First-principles data

BEEF-vdW gives Pt10GeSi4 (C2/m) an E_form of -0.6 eV per atom.

r2SCAN+SOC gives Ir1 La1 Rh1 Sb2 (P4/nmm) (remark: doubtful: it includes the strain energy of another functional's geometry) an E_form of -0.9 eV per atom.

r2SCAN meta-GGA gives Cu1 O1 P1 Th1 (P4/nmm) an E_form of -2.2 eV per atom.

PET-OMAD-S (machine-learned potential) gives Al1 La6 Sb2 (P-62m) an E_form of -0.7 eV per atom.

r2SCAN meta-GGA gives Hf5 Mg1 N6 (C2/m) an E_form of -1.9 eV per atom.

r2SCAN meta-GGA predicts that BaTl2MoWO8 (R3m) has an E_form of -2.2 eV per atom.

HSE06 hybrid DFT predicts that Al1 C3 In2 N3 Si3 (P31m) has an E_form of -0.4 eV per atom.

AM05 gives BaAu11Zn (C2/m) (remark: doubtful: it includes the strain energy of another functional's geometry) an E_form of -0.2 eV per atom.